First-principles data

Crystal, Symmetry, Functional, Result
CaGa₂Zn₂, I4/mmm, DFT-r2SCAN, 3d-projected local density of states at the Fermi level per eV per calcium atom 0.31; 3d-projected local density of states at the Fermi level per eV per zinc atom 0.014; 4s-projected local density of states at the Fermi level per eV per gallium atom 0.035; 4p-projected local density of states at the Fermi level per eV per gallium atom 0.47
Au₇Ge₂Sn₂, C2/m, DFT-r2SCAN, 5d-projected local density of states at the Fermi level per eV per gold atom 0.11; 5s-projected local density of states at the Fermi level per eV per tin atom 0.13; 5p-projected local density of states at the Fermi level per eV per tin atom 0.49; 4s-projected local density of states at the Fermi level per eV per germanium atom 0.076; 4p-projected local density of states at the Fermi level per eV per germanium atom 0.46
Cu₃Ir, P4/nmm, DFT-r2SCAN, 5d-projected local density of states at the Fermi level per eV per iridium atom 0.71; 3d-projected local density of states at the Fermi level per eV per copper atom 0.11
CCaCo₂Ge, Cmcm, DFT-r2SCAN, 3d-projected local density of states at the Fermi level per eV per calcium atom 0.22; 3d-projected local density of states at the Fermi level per eV per cobalt atom 0.69; 4s-projected local density of states at the Fermi level per eV per germanium atom 0.027; 4p-projected local density of states at the Fermi level per eV per germanium atom 0.22; 2p-projected local density of states at the Fermi level per eV per carbon atom 0.26
B₃NiTi, Cmcm, DFT-r2SCAN, 3d-projected local density of states at the Fermi level per eV per titanium atom 0.57; 3d-projected local density of states at the Fermi level per eV per nickel atom 0.57; 2p-projected local density of states at the Fermi level per eV per boron atom 0.13
AuBi₄Pd₃Sr₂, P-4m2, r2SCAN+rVV10, 4d-projected local density of states at the Fermi level per eV per strontium atom 0.29; 4d-projected local density of states at the Fermi level per eV per palladium atom 0.28; 5d-projected local density of states at the Fermi level per eV per gold atom 0.11; 6s-projected local density of states at the Fermi level per eV per bismuth atom 0.053; 6p-projected local density of states at the Fermi level per eV per bismuth atom 0.49
Ba₂Bi₅Ni, I4mm, r2SCAN+rVV10, 5d-projected local density of states at the Fermi level per eV per barium atom 0.29; 3d-projected local density of states at the Fermi level per eV per nickel atom 0.46; 6s-projected local density of states at the Fermi level per eV per bismuth atom 0.028; 6p-projected local density of states at the Fermi level per eV per bismuth atom 0.47
V3MoMn4, Pmmm, DFT-r2SCAN, 3d-projected local density of states at the Fermi level per eV per vanadium atom 0.71; 4d-projected local density of states at the Fermi level per eV per molybdenum atom 1.06; 3d-projected local density of states at the Fermi level per eV per manganese atom 0.39
Ag, R-3m, DFT-r2SCAN, 4d-projected local density of states at the Fermi level per eV per silver atom 0.038
GeSn₂Y₄, C2/m, DFT-r2SCAN, 4d-projected local density of states at the Fermi level per eV per yttrium atom 0.69; 5s-projected local density of states at the Fermi level per eV per tin atom 0.010; 5p-projected local density of states at the Fermi level per eV per tin atom 0.11; 4s-projected local density of states at the Fermi level per eV per germanium atom 0.008; 4p-projected local density of states at the Fermi level per eV per germanium atom 0.080
As₄Rh₆Y, P-6m2, DFT-r2SCAN, 4d-projected local density of states at the Fermi level per eV per yttrium atom 0.39; 4d-projected local density of states at the Fermi level per eV per rhodium atom 0.61; 4s-projected local density of states at the Fermi level per eV per arsenic atom 0.024; 4p-projected local density of states at the Fermi level per eV per arsenic atom 0.25
Ag3Au4Al2, C2/m, DFT-r2SCAN, 4d-projected local density of states at the Fermi level per eV per silver atom 0.052; 5d-projected local density of states at the Fermi level per eV per gold atom 0.073; 3p-projected local density of states at the Fermi level per eV per aluminum atom 0.40